Within HSE06, BiSbTe3 (P21/m) is found to have a calculated band-gap energy of 0.8 eV.
AgAlSnS4 (I-4) was studied in HSE06 (remark: without LO-TO splitting), where its top zone-centre optical mode equals 450 cm-1.
Within PBEsol, In2Sr3O5Se (P4/mmm, no. 123) is found to have a lowest zone-center optical phonon frequency (negative if imaginary) of -96.89 cm-1.
double perovskite ScNaCs2Br6 (Fm-3m, no. 225) was studied in TM, where its cell volume per atom equals 33 A^3/atom.